Relaxed structures from a DFT study of these cases:
- a layer of atomic H on the stepped Ir(211) surface; 15.1 H atoms/nm²
- subsurface interstitial H under the stepped Ir(211) surface
- inward diffusion of H at the stepped Ir(211) surface
- outward diffusion of H at the stepped Ir(211) surface
- the transition state for diffusion of H into the stepped Ir(211) surface

They can include metastable forms, forms that only their symmetry keeps from distorting, and reference structures, such as a clean host or a free molecule. Many lattices were held, and may come from another functional. Learned potentials proposed many of the starting structures, and made any amorphous part.

A slab (11 H and 56 Ir atoms), relaxed in rev-vdW-DF2 with the first 16 atoms held:
67
Lattice="8.6346 0 0 -1.7269 8.4602 0 0 0 23.7" pbc="T T F"
Ir 4.317 1.762 5.5
Ir 6.044 3.878 5.5
Ir -0.864 5.993 5.5
Ir 0.864 8.108 5.5
Ir 6.908 1.41 6.288
Ir 0 3.525 6.288
Ir 1.727 5.64 6.288
Ir 3.454 7.755 6.288
Ir 0.864 1.058 7.076
Ir 2.59 3.173 7.076
Ir 4.317 5.288 7.076
Ir 6.044 7.403 7.076
Ir 3.454 0.705 7.865
Ir 5.181 2.82 7.865
Ir 6.908 4.935 7.865
Ir 0 7.05 7.865
Ir 6.066 0.336 8.625
Ir 7.792 2.451 8.627
Ir 0.885 4.564 8.625
Ir 2.61 6.681 8.627
Ir 1.743 2.103 9.424
Ir 3.47 4.217 9.421
Ir 5.196 6.332 9.421
Ir -1.712 8.448 9.424
Ir 4.323 1.75 10.198
Ir 6.053 3.871 10.209
Ir -0.851 5.99 10.197
Ir 0.874 8.099 10.212
Ir 6.915 1.406 10.969
Ir 0.005 3.519 10.968
Ir 1.735 5.632 10.968
Ir 3.463 7.748 10.968
Ir 0.871 1.051 11.771
Ir 2.591 3.174 11.777
Ir 4.319 5.286 11.774
Ir 6.043 7.402 11.776
Ir 3.455 0.708 12.57
Ir 5.182 2.82 12.563
Ir 6.908 4.934 12.562
Ir -0.003 7.049 12.57
Ir 6.07 0.333 13.335
Ir 7.794 2.448 13.328
Ir 0.887 4.561 13.335
Ir 2.618 6.675 13.343
Ir 3.484 4.2 14.149
Ir 5.215 6.32 14.148
Ir 1.755 2.088 14.162
Ir -1.696 8.436 14.162
Ir 4.342 1.78 14.875
Ir 6.05 3.872 14.927
Ir -0.877 5.964 14.875
Ir 0.849 8.119 14.883
Ir 6.892 1.433 15.644
Ir -0.028 3.535 15.644
Ir 1.724 5.624 15.686
Ir 3.468 7.76 15.687
H 8.254 0.326 15.884
H 1.33 2.422 15.884
H 3.052 4.527 15.893
H 4.808 6.677 15.893
H 3.785 0.442 16.144
H 0.323 6.778 16.144
H 5.635 4.203 16.442
H 6.208 0.232 16.824
H 7.887 2.372 16.818
H 1.012 4.446 16.824
H 2.78 6.542 16.823

A slab (11 H and 56 Ir atoms), relaxed in rev-vdW-DF2 with the first 16 atoms held:
67
Lattice="8.6346 0 0 -1.7269 8.4602 0 0 0 23.7" pbc="T T F"
Ir 4.317 1.762 5.5
Ir 6.044 3.878 5.5
Ir -0.864 5.993 5.5
Ir 0.864 8.108 5.5
Ir 6.908 1.41 6.288
Ir 0 3.525 6.288
Ir 1.727 5.64 6.288
Ir 3.454 7.755 6.288
Ir 0.864 1.058 7.076
Ir 2.59 3.173 7.076
Ir 4.317 5.288 7.076
Ir 6.044 7.403 7.076
Ir 3.454 0.705 7.865
Ir 5.181 2.82 7.865
Ir 6.908 4.935 7.865
Ir 0 7.05 7.865
Ir 6.066 0.337 8.627
Ir 7.793 2.452 8.625
Ir 0.883 4.564 8.625
Ir 2.61 6.679 8.627
Ir 1.741 2.104 9.426
Ir 3.469 4.218 9.425
Ir 5.197 6.332 9.423
Ir -1.712 8.448 9.426
Ir 4.322 1.748 10.2
Ir 6.05 3.866 10.201
Ir -0.851 5.989 10.202
Ir 0.878 8.106 10.2
Ir 6.917 1.406 10.967
Ir 0.004 3.522 10.97
Ir 1.733 5.632 10.967
Ir 3.464 7.747 10.966
Ir 0.87 1.049 11.777
Ir 2.599 3.168 11.777
Ir 4.322 5.288 11.781
Ir 6.045 7.398 11.781
Ir 3.448 0.71 12.573
Ir 5.182 2.827 12.566
Ir 6.906 4.936 12.578
Ir -0.006 7.047 12.566
Ir 6.07 0.336 13.333
Ir 7.793 2.454 13.328
Ir 0.881 4.564 13.328
Ir 2.612 6.676 13.333
Ir 5.206 6.325 14.146
Ir 1.753 2.093 14.169
Ir 3.481 4.199 14.163
Ir -1.691 8.439 14.163
Ir 4.335 1.78 14.871
Ir 6.047 3.869 14.929
Ir -0.854 5.992 14.929
Ir 0.849 8.087 14.871
Ir 6.889 1.434 15.643
Ir -0.025 3.545 15.647
Ir 1.7 5.654 15.643
Ir 3.447 7.761 15.683
H 8.257 0.334 15.882
H 1.33 2.438 15.895
H 3.051 4.533 15.882
H 4.783 6.67 15.888
H 3.781 0.438 16.142
H 5.642 4.198 16.446
H -1.249 6.325 16.447
H 6.202 0.232 16.814
H 7.893 2.372 16.811
H 0.984 4.482 16.81
H 2.74 6.567 16.814

A slab (11 H and 56 Ir atoms), relaxed in rev-vdW-DF2 with the first 16 atoms held:
67
Lattice="8.6346 0 0 -1.7269 8.4602 0 0 0 23.7" pbc="T T F"
Ir 4.317 1.762 5.5
Ir 6.044 3.878 5.5
Ir -0.864 5.993 5.5
Ir 0.864 8.108 5.5
Ir 6.908 1.41 6.288
Ir 0 3.525 6.288
Ir 1.727 5.64 6.288
Ir 3.454 7.755 6.288
Ir 0.864 1.058 7.076
Ir 2.59 3.173 7.076
Ir 4.317 5.288 7.076
Ir 6.044 7.403 7.076
Ir 3.454 0.705 7.865
Ir 5.181 2.82 7.865
Ir 6.908 4.935 7.865
Ir 0 7.05 7.865
Ir 6.065 0.336 8.627
Ir 7.792 2.45 8.627
Ir 0.885 4.565 8.626
Ir 2.611 6.681 8.627
Ir 1.739 2.105 9.429
Ir 3.469 4.22 9.431
Ir 5.194 6.334 9.424
Ir -1.714 8.448 9.431
Ir 4.324 1.756 10.196
Ir 6.052 3.87 10.194
Ir -0.854 5.987 10.194
Ir 0.872 8.102 10.196
Ir 6.914 1.406 10.968
Ir 0.006 3.52 10.972
Ir 1.732 5.635 10.968
Ir 3.46 7.751 10.968
Ir 0.875 1.048 11.783
Ir 2.603 3.164 11.783
Ir 4.333 5.281 11.784
Ir 6.055 7.39 11.784
Ir 3.446 0.713 12.58
Ir 5.177 2.828 12.579
Ir 6.907 4.937 12.574
Ir -0.008 7.053 12.579
Ir 6.061 0.341 13.322
Ir 7.784 2.457 13.328
Ir 0.878 4.573 13.328
Ir 2.606 6.684 13.322
Ir 1.743 2.103 14.159
Ir 3.48 4.215 14.163
Ir 5.178 6.348 14.154
Ir -1.706 8.439 14.164
Ir 4.322 1.759 14.921
Ir 6.041 3.887 14.92
Ir -0.873 5.995 14.92
Ir 0.869 8.105 14.922
Ir 6.88 1.423 15.643
Ir -0.032 3.552 15.643
Ir 1.71 5.665 15.643
Ir 3.426 7.779 15.618
H 8.262 0.339 15.878
H 1.323 2.444 15.883
H 3.048 4.528 15.878
H 3.929 2.081 16.443
H 5.639 4.236 16.433
H 7.338 6.319 16.433
H 0.473 8.425 16.444
H 6.267 0.14 16.761
H 7.89 2.37 16.8
H 0.983 4.486 16.8
H 2.843 6.522 16.761

A slab (11 H and 56 Ir atoms), relaxed in rev-vdW-DF2 with the first 16 atoms held:
67
Lattice="8.6346 0 0 -1.7269 8.4602 0 0 0 23.7" pbc="T T F"
Ir 4.317 1.762 5.5
Ir 6.044 3.878 5.5
Ir -0.864 5.993 5.5
Ir 0.864 8.108 5.5
Ir 6.908 1.41 6.288
Ir 0 3.525 6.288
Ir 1.727 5.64 6.288
Ir 3.454 7.755 6.288
Ir 0.864 1.058 7.076
Ir 2.59 3.173 7.076
Ir 4.317 5.288 7.076
Ir 6.044 7.403 7.076
Ir 3.454 0.705 7.865
Ir 5.181 2.82 7.865
Ir 6.908 4.935 7.865
Ir 0 7.05 7.865
Ir 6.066 0.338 8.627
Ir 7.792 2.451 8.625
Ir 0.882 4.564 8.627
Ir 2.612 6.68 8.626
Ir 1.741 2.103 9.427
Ir 3.47 4.218 9.426
Ir 5.196 6.332 9.426
Ir -1.713 8.449 9.427
Ir 4.322 1.749 10.206
Ir 6.053 3.87 10.195
Ir -0.849 5.991 10.206
Ir 0.872 8.1 10.189
Ir 6.914 1.406 10.969
Ir 0.005 3.52 10.969
Ir 1.734 5.632 10.967
Ir 3.463 7.75 10.966
Ir 0.871 1.051 11.78
Ir 2.603 3.166 11.78
Ir 4.32 5.285 11.788
Ir 6.053 7.392 11.78
Ir 3.448 0.714 12.569
Ir 5.179 2.828 12.582
Ir 6.9 4.936 12.582
Ir -0.009 7.054 12.569
Ir 6.065 0.341 13.327
Ir 7.788 2.454 13.327
Ir 0.879 4.564 13.328
Ir 2.608 6.683 13.326
Ir 1.751 2.089 14.168
Ir 3.475 4.209 14.161
Ir 5.206 6.329 14.161
Ir -1.697 8.442 14.168
Ir 4.314 1.754 14.926
Ir 6.051 3.872 14.924
Ir -0.856 5.998 14.926
Ir 0.88 8.095 14.862
Ir 6.88 1.43 15.645
Ir -0.025 3.548 15.645
Ir 1.694 5.671 15.639
Ir 3.417 7.782 15.638
H 8.242 0.33 15.891
H 1.325 2.433 15.891
H 3.058 4.565 15.878
H 4.774 6.666 15.878
H 3.916 2.076 16.446
H 5.654 4.198 16.443
H -1.25 6.325 16.446
H 6.16 0.254 16.803
H 7.894 2.368 16.803
H 0.983 4.49 16.803
H 2.677 6.627 16.807

A slab (11 H and 56 Ir atoms), relaxed in rev-vdW-DF2 with the first 16 atoms held:
67
Lattice="8.6346 0 0 -1.7269 8.4602 0 0 0 23.7" pbc="T T F"
Ir 4.317 1.762 5.5
Ir 6.044 3.878 5.5
Ir -0.864 5.993 5.5
Ir 0.864 8.108 5.5
Ir 6.908 1.41 6.288
Ir 0 3.525 6.288
Ir 1.727 5.64 6.288
Ir 3.454 7.755 6.288
Ir 0.864 1.058 7.076
Ir 2.59 3.173 7.076
Ir 4.317 5.288 7.076
Ir 6.044 7.403 7.076
Ir 3.454 0.705 7.865
Ir 5.181 2.82 7.865
Ir 6.908 4.935 7.865
Ir 0 7.05 7.865
Ir 6.064 0.338 8.63
Ir 7.793 2.452 8.628
Ir 0.883 4.564 8.628
Ir 2.612 6.68 8.626
Ir 1.74 2.105 9.427
Ir 3.47 4.219 9.43
Ir 5.196 6.333 9.421
Ir -1.714 8.448 9.431
Ir 4.319 1.748 10.208
Ir 6.053 3.87 10.194
Ir -0.849 5.99 10.204
Ir 0.873 8.1 10.19
Ir 6.913 1.408 10.98
Ir 0.006 3.517 10.972
Ir 1.733 5.633 10.968
Ir 3.465 7.75 10.964
Ir 0.873 1.049 11.779
Ir 2.603 3.169 11.78
Ir 4.322 5.29 11.788
Ir 6.055 7.386 11.779
Ir 3.448 0.711 12.571
Ir 5.186 2.824 12.571
Ir 6.906 4.93 12.573
Ir -0.006 7.047 12.57
Ir 6.068 0.336 13.324
Ir 7.791 2.456 13.328
Ir 0.88 4.573 13.347
Ir 2.604 6.676 13.338
Ir 3.483 4.207 14.141
Ir 5.185 6.344 14.146
Ir 1.749 2.095 14.161
Ir -1.692 8.436 14.17
Ir 4.314 1.764 14.927
Ir 6.036 3.88 14.922
Ir -0.882 5.993 14.914
Ir 0.886 8.11 14.857
Ir 6.879 1.422 15.642
Ir -0.045 3.527 15.646
Ir 3.435 7.799 15.607
Ir 1.688 5.697 15.742
H 3.052 4.505 15.815
H 8.275 0.341 15.876
H 1.305 2.409 15.881
H 3.908 2.086 16.445
H 5.625 4.235 16.431
H 7.265 6.313 16.409
H 2.999 6.419 16.701
H 6.27 0.144 16.768
H 7.887 2.361 16.815
H 1.101 4.394 16.775
H 1.025 6.336 17.051

A slab (11 H and 56 Ir atoms), relaxed in rev-vdW-DF2 with the first 16 atoms held:
67
Lattice="8.6346 0 0 -1.7269 8.4602 0 0 0 23.7" pbc="T T F"
Ir 4.317 1.762 5.5
Ir 6.044 3.878 5.5
Ir -0.864 5.993 5.5
Ir 0.864 8.108 5.5
Ir 6.908 1.41 6.288
Ir 0 3.525 6.288
Ir 1.727 5.64 6.288
Ir 3.454 7.755 6.288
Ir 0.864 1.058 7.076
Ir 2.59 3.173 7.076
Ir 4.317 5.288 7.076
Ir 6.044 7.403 7.076
Ir 3.454 0.705 7.865
Ir 5.181 2.82 7.865
Ir 6.908 4.935 7.865
Ir 0 7.05 7.865
Ir 6.066 0.339 8.626
Ir 7.793 2.451 8.625
Ir 0.882 4.563 8.628
Ir 2.612 6.679 8.625
Ir 1.739 2.104 9.427
Ir 3.47 4.218 9.428
Ir 5.197 6.332 9.421
Ir -1.714 8.448 9.429
Ir 4.321 1.751 10.209
Ir 6.053 3.87 10.194
Ir -0.85 5.99 10.206
Ir 0.871 8.1 10.192
Ir 6.914 1.408 10.968
Ir 0.004 3.52 10.974
Ir 1.734 5.631 10.965
Ir 3.462 7.751 10.965
Ir 0.871 1.05 11.778
Ir 2.604 3.167 11.778
Ir 4.324 5.288 11.785
Ir 6.051 7.388 11.778
Ir 3.451 0.712 12.564
Ir 5.187 2.829 12.579
Ir 6.901 4.935 12.586
Ir -0.009 7.045 12.566
Ir 6.069 0.345 13.324
Ir 7.787 2.457 13.333
Ir 0.876 4.564 13.333
Ir 2.607 6.68 13.324
Ir 1.751 2.087 14.142
Ir 5.177 6.355 14.139
Ir 3.477 4.206 14.153
Ir -1.694 8.441 14.16
Ir 4.306 1.748 14.925
Ir 0.888 8.098 14.858
Ir 5.997 3.868 14.954
Ir -0.859 6.052 14.958
Ir 1.724 5.672 15.645
Ir 3.42 7.778 15.614
Ir 6.882 1.402 15.651
Ir 0.009 3.52 15.676
H 8.27 0.348 15.883
H 1.324 2.434 15.906
H 3.05 4.531 15.87
H 7.234 4.681 16.116
H 3.884 2.036 16.446
H 5.353 4.124 16.399
H -1.194 6.648 16.409
H 6.264 0.134 16.77
H 7.921 2.338 16.811
H 1.021 4.465 16.81
H 2.838 6.534 16.771

A slab (11 H and 56 Ir atoms), relaxed in rev-vdW-DF2 with the first 16 atoms held:
67
Lattice="8.6346 0 0 -1.7269 8.4602 0 0 0 23.7" pbc="T T F"
Ir 4.317 1.762 5.5
Ir 6.044 3.878 5.5
Ir -0.864 5.993 5.5
Ir 0.864 8.108 5.5
Ir 6.908 1.41 6.288
Ir 0 3.525 6.288
Ir 1.727 5.64 6.288
Ir 3.454 7.755 6.288
Ir 0.864 1.058 7.076
Ir 2.59 3.173 7.076
Ir 4.317 5.288 7.076
Ir 6.044 7.403 7.076
Ir 3.454 0.705 7.865
Ir 5.181 2.82 7.865
Ir 6.908 4.935 7.865
Ir 0 7.05 7.865
Ir 6.065 0.339 8.626
Ir 7.793 2.45 8.626
Ir 0.882 4.564 8.627
Ir 2.611 6.681 8.626
Ir 1.738 2.104 9.426
Ir 3.469 4.219 9.428
Ir 5.195 6.334 9.421
Ir -1.714 8.449 9.428
Ir 4.321 1.752 10.209
Ir 6.053 3.869 10.19
Ir -0.851 5.991 10.206
Ir 0.872 8.102 10.188
Ir 6.913 1.409 10.972
Ir 0.005 3.518 10.977
Ir 1.733 5.633 10.967
Ir 3.462 7.751 10.966
Ir 0.877 1.046 11.78
Ir 2.6 3.162 11.776
Ir 4.312 5.297 11.762
Ir 6.057 7.393 11.771
Ir 3.451 0.715 12.569
Ir 5.185 2.811 12.575
Ir 6.924 4.93 12.568
Ir -0.01 7.048 12.567
Ir 6.068 0.342 13.326
Ir 7.799 2.444 13.328
Ir 0.88 4.566 13.335
Ir 2.602 6.687 13.328
H 5.092 4.7 13.813
Ir 1.751 2.082 14.167
Ir 3.416 4.18 14.198
Ir 5.203 6.431 14.194
Ir -1.681 8.438 14.173
Ir 4.316 1.74 14.942
Ir -0.858 5.999 14.936
Ir 0.882 8.094 14.863
Ir 6.089 3.839 15.018
Ir 3.409 7.782 15.627
Ir 6.891 1.405 15.658
Ir -0.013 3.541 15.659
Ir 1.697 5.68 15.655
H 8.289 0.339 15.891
H 1.33 2.422 15.899
H 3.037 4.527 15.905
H 3.914 2.059 16.461
H 5.674 4.191 16.523
H -1.27 6.322 16.452
H 6.265 0.131 16.774
H 7.92 2.345 16.81
H 0.982 4.49 16.816
H 2.794 6.561 16.789

A slab (11 H and 56 Ir atoms), relaxed in rev-vdW-DF2 with the first 16 atoms held:
67
Lattice="8.6346 0 0 -1.7269 8.4602 0 0 0 23.7" pbc="T T F"
Ir 4.317 1.762 5.5
Ir 6.044 3.878 5.5
Ir -0.864 5.993 5.5
Ir 0.864 8.108 5.5
Ir 6.908 1.41 6.288
Ir 0 3.525 6.288
Ir 1.727 5.64 6.288
Ir 3.454 7.755 6.288
Ir 0.864 1.058 7.076
Ir 2.59 3.173 7.076
Ir 4.317 5.288 7.076
Ir 6.044 7.403 7.076
Ir 3.454 0.705 7.865
Ir 5.181 2.82 7.865
Ir 6.908 4.935 7.865
Ir 0 7.05 7.865
Ir 6.067 0.337 8.627
Ir 7.792 2.451 8.626
Ir 0.883 4.563 8.627
Ir 2.612 6.68 8.627
Ir 1.74 2.103 9.426
Ir 3.472 4.218 9.427
Ir 5.195 6.332 9.423
Ir -1.714 8.448 9.43
Ir 4.32 1.748 10.204
Ir 6.052 3.87 10.195
Ir -0.85 5.992 10.204
Ir 0.871 8.101 10.19
Ir 6.914 1.408 10.969
Ir 0.002 3.517 10.97
Ir 1.735 5.635 10.965
Ir 3.461 7.749 10.967
Ir 0.871 1.05 11.78
Ir 2.611 3.158 11.781
Ir 4.322 5.286 11.789
Ir 6.049 7.388 11.775
Ir 3.447 0.709 12.568
Ir 5.185 2.828 12.581
Ir 6.904 4.936 12.583
Ir -0.016 7.049 12.574
Ir 6.061 0.344 13.33
Ir 7.783 2.458 13.331
Ir 0.901 4.544 13.28
Ir 2.602 6.683 13.329
Ir 5.176 6.348 14.145
Ir 1.755 2.08 14.162
Ir 3.491 4.202 14.162
Ir -1.702 8.453 14.164
Ir 4.314 1.752 14.927
Ir 6.049 3.882 14.926
Ir 0.879 8.084 14.87
H 0.375 4.983 14.959
Ir -0.991 6.099 15.003
Ir 6.873 1.417 15.649
Ir 3.416 7.787 15.619
Ir -0.008 3.436 15.731
Ir 1.821 5.676 15.727
H 8.256 0.329 15.877
H 1.347 2.358 15.926
H 3.131 4.523 15.904
H 3.914 2.086 16.445
H 5.677 4.234 16.446
H 7.272 6.378 16.534
H 6.248 0.157 16.771
H 1.093 4.395 16.818
H 2.885 6.551 16.84
H 7.897 2.317 16.878

A slab (11 H and 56 Ir atoms), relaxed in rev-vdW-DF2 with the first 16 atoms held:
67
Lattice="8.6346 0 0 -1.7269 8.4602 0 0 0 23.7" pbc="T T F"
Ir 4.317 1.762 5.5
Ir 6.044 3.878 5.5
Ir -0.864 5.993 5.5
Ir 0.864 8.108 5.5
Ir 6.908 1.41 6.288
Ir 0 3.525 6.288
Ir 1.727 5.64 6.288
Ir 3.454 7.755 6.288
Ir 0.864 1.058 7.076
Ir 2.59 3.173 7.076
Ir 4.317 5.288 7.076
Ir 6.044 7.403 7.076
Ir 3.454 0.705 7.865
Ir 5.181 2.82 7.865
Ir 6.908 4.935 7.865
Ir 0 7.05 7.865
Ir 6.064 0.337 8.626
Ir 7.791 2.45 8.624
Ir 0.882 4.566 8.626
Ir 2.612 6.682 8.626
Ir 1.74 2.104 9.423
Ir 3.47 4.221 9.428
Ir 5.195 6.333 9.422
Ir -1.717 8.447 9.429
Ir 4.319 1.746 10.208
Ir 6.051 3.869 10.194
Ir -0.85 5.991 10.206
Ir 0.873 8.101 10.189
Ir -0.007 3.53 10.949
Ir 6.91 1.404 10.967
Ir 1.736 5.637 10.966
Ir 3.466 7.748 10.969
Ir 0.874 1.019 11.764
Ir 2.635 3.171 11.766
Ir 4.325 5.287 11.792
Ir 6.052 7.387 11.786
Ir 3.454 0.711 12.574
Ir 5.183 2.83 12.587
Ir 6.897 4.937 12.575
Ir -0.009 7.05 12.574
H 0.889 2.801 12.868
Ir 6.072 0.336 13.335
Ir 2.617 6.68 13.335
Ir 7.742 2.443 13.35
Ir 0.88 4.614 13.351
Ir 3.492 4.211 14.179
Ir 5.189 6.346 14.161
Ir -1.694 8.428 14.188
Ir 1.788 2.058 14.274
Ir 4.327 1.749 14.938
Ir 6.05 3.888 14.933
Ir -0.868 5.999 14.933
Ir 0.891 8.088 14.871
Ir 3.426 7.774 15.631
Ir 6.892 1.413 15.665
Ir -0.031 3.556 15.677
Ir 1.712 5.67 15.659
H 8.274 0.326 15.901
H 3.073 4.539 15.883
H 1.32 2.444 15.961
H 5.644 4.249 16.443
H -1.273 6.338 16.448
H 3.968 2.073 16.467
H 6.247 0.151 16.789
H 7.885 2.377 16.827
H 0.971 4.501 16.827
H 2.81 6.556 16.794

A slab (11 H and 56 Ir atoms), relaxed in rev-vdW-DF2 with the first 16 atoms held:
67
Lattice="8.6346 0 0 -1.7269 8.4602 0 0 0 23.7" pbc="T T F"
Ir 4.317 1.762 5.5
Ir 6.044 3.878 5.5
Ir -0.864 5.993 5.5
Ir 0.864 8.108 5.5
Ir 6.908 1.41 6.288
Ir 0 3.525 6.288
Ir 1.727 5.64 6.288
Ir 3.454 7.755 6.288
Ir 0.864 1.058 7.076
Ir 2.59 3.173 7.076
Ir 4.317 5.288 7.076
Ir 6.044 7.403 7.076
Ir 3.454 0.705 7.865
Ir 5.181 2.82 7.865
Ir 6.908 4.935 7.865
Ir 0 7.05 7.865
Ir 6.064 0.337 8.629
Ir 7.792 2.45 8.625
Ir 0.883 4.565 8.627
Ir 2.613 6.682 8.628
Ir 1.74 2.105 9.428
Ir 3.47 4.219 9.43
Ir 5.198 6.331 9.421
Ir -1.714 8.448 9.43
Ir 4.32 1.749 10.205
Ir 6.051 3.869 10.192
Ir -0.849 5.993 10.203
Ir 0.873 8.102 10.188
Ir 6.913 1.404 10.965
Ir 0.003 3.521 10.967
Ir 1.736 5.633 10.962
Ir 3.464 7.749 10.969
Ir 0.877 1.051 11.781
Ir 2.604 3.163 11.781
Ir 4.326 5.286 11.79
Ir 6.054 7.386 11.781
Ir 3.456 0.71 12.569
Ir 5.175 2.835 12.585
Ir 6.903 4.932 12.577
Ir -0.016 7.056 12.572
Ir 6.075 0.332 13.337
Ir 7.721 2.424 13.292
Ir 0.894 4.636 13.293
Ir 2.62 6.677 13.338
Ir 1.826 2.027 14.207
H 0.436 3.169 14.231
Ir 3.481 4.204 14.169
Ir 5.192 6.344 14.154
Ir -1.691 8.439 14.175
Ir 4.337 1.744 14.941
Ir 6.042 3.888 14.937
Ir -0.871 6.005 14.937
Ir 0.899 8.076 14.871
Ir 3.432 7.768 15.623
Ir 6.887 1.412 15.667
Ir 1.711 5.673 15.663
Ir -0.079 3.593 15.82
H 8.287 0.342 15.887
H 1.302 2.458 15.925
H 3.058 4.522 15.872
H 5.618 4.247 16.44
H -1.288 6.358 16.444
H 3.966 2.061 16.469
H 6.272 0.136 16.777
H 2.832 6.53 16.783
H 7.867 2.351 16.885
H 0.994 4.525 16.885

A slab (11 H and 56 Ir atoms), relaxed in rev-vdW-DF2 with the first 16 atoms held:
67
Lattice="8.6346 0 0 -1.7269 8.4602 0 0 0 23.7" pbc="T T F"
Ir 4.317 1.762 5.5
Ir 6.044 3.878 5.5
Ir -0.864 5.993 5.5
Ir 0.864 8.108 5.5
Ir 6.908 1.41 6.288
Ir 0 3.525 6.288
Ir 1.727 5.64 6.288
Ir 3.454 7.755 6.288
Ir 0.864 1.058 7.076
Ir 2.59 3.173 7.076
Ir 4.317 5.288 7.076
Ir 6.044 7.403 7.076
Ir 3.454 0.705 7.865
Ir 5.181 2.82 7.865
Ir 6.908 4.935 7.865
Ir 0 7.05 7.865
Ir 6.064 0.336 8.627
Ir 7.795 2.449 8.621
Ir 0.884 4.566 8.627
Ir 2.611 6.68 8.627
Ir 1.741 2.101 9.429
Ir 3.468 4.22 9.432
Ir 5.194 6.334 9.425
Ir -1.711 8.447 9.431
Ir 4.316 1.745 10.206
Ir 6.039 3.88 10.164
Ir -0.847 5.996 10.204
Ir 0.873 8.099 10.194
Ir 6.915 1.371 10.958
Ir 0.042 3.524 10.963
Ir 1.734 5.635 10.972
Ir 3.46 7.748 10.971
Ir 0.881 1.042 11.787
Ir 2.603 3.166 11.788
Ir 4.317 5.29 11.796
Ir 6.052 7.389 11.788
H 6.896 3.17 11.915
Ir 3.451 0.71 12.579
Ir 5.139 2.816 12.606
Ir 6.907 4.975 12.598
Ir -0.007 7.049 12.579
Ir 6.067 0.331 13.342
Ir 0.888 4.567 13.346
Ir 2.611 6.679 13.341
Ir 7.821 2.426 13.386
Ir 1.754 2.087 14.182
Ir 3.486 4.209 14.183
Ir 5.187 6.343 14.165
Ir -1.69 8.433 14.19
Ir 4.315 1.748 14.947
Ir 6.05 3.881 14.944
Ir -0.859 6 14.943
Ir 0.887 8.091 14.876
Ir 3.418 7.778 15.635
Ir 6.882 1.408 15.669
Ir -0.016 3.549 15.668
Ir 1.707 5.67 15.662
H 8.27 0.33 15.906
H 1.333 2.433 15.908
H 3.061 4.538 15.89
H 3.919 2.06 16.471
H 5.652 4.237 16.455
H -1.259 6.342 16.46
H 6.245 0.151 16.797
H 7.894 2.369 16.82
H 0.987 4.493 16.831
H 2.809 6.547 16.794

A slab (11 H and 56 Ir atoms), relaxed in rev-vdW-DF2 with the first 16 atoms held:
67
Lattice="8.6346 0 0 -1.7269 8.4602 0 0 0 23.7" pbc="T T F"
Ir 4.317 1.762 5.5
Ir 6.044 3.878 5.5
Ir -0.864 5.993 5.5
Ir 0.864 8.108 5.5
Ir 6.908 1.41 6.288
Ir 0 3.525 6.288
Ir 1.727 5.64 6.288
Ir 3.454 7.755 6.288
Ir 0.864 1.058 7.076
Ir 2.59 3.173 7.076
Ir 4.317 5.288 7.076
Ir 6.044 7.403 7.076
Ir 3.454 0.705 7.865
Ir 5.181 2.82 7.865
Ir 6.908 4.935 7.865
Ir 0 7.05 7.865
Ir 6.057 0.332 8.617
Ir 7.798 2.459 8.615
Ir 0.885 4.567 8.629
Ir 2.61 6.677 8.627
Ir 1.738 2.106 9.431
Ir 3.469 4.22 9.431
Ir 5.194 6.333 9.426
Ir -1.705 8.439 9.426
Ir 4.315 1.752 10.208
Ir 6.05 3.872 10.193
Ir -0.849 5.989 10.208
Ir 0.874 8.103 10.192
Ir 6.937 1.388 10.889
Ir 0.006 3.526 10.979
Ir 1.731 5.635 10.972
Ir 3.456 7.748 10.97
Ir 0.875 1.046 11.788
Ir 2.587 3.167 11.784
Ir 4.316 5.301 11.791
Ir 6.056 7.382 11.789
Ir 3.444 0.713 12.576
H 6.47 1.763 12.568
Ir 5.1 2.898 12.588
Ir 6.906 4.932 12.581
Ir -0.011 7.052 12.576
Ir 0.884 4.576 13.35
Ir 2.599 6.672 13.345
Ir 6.05 0.249 13.388
Ir 7.869 2.486 13.391
Ir 1.761 2.083 14.193
Ir 3.475 4.214 14.206
Ir 5.197 6.328 14.17
Ir -1.686 8.429 14.194
Ir 4.324 1.75 14.94
Ir 6.053 3.873 14.937
Ir -0.866 5.998 14.938
Ir 0.883 8.091 14.876
Ir 6.89 1.408 15.675
Ir -0.015 3.552 15.682
Ir 1.7 5.674 15.674
Ir 3.407 7.769 15.654
H 8.277 0.332 15.91
H 1.346 2.438 15.914
H 3.059 4.538 15.904
H 5.653 4.227 16.45
H 3.933 2.061 16.464
H -1.275 6.32 16.455
H 6.253 0.15 16.796
H 7.901 2.357 16.828
H 0.978 4.51 16.849
H 2.782 6.546 16.824
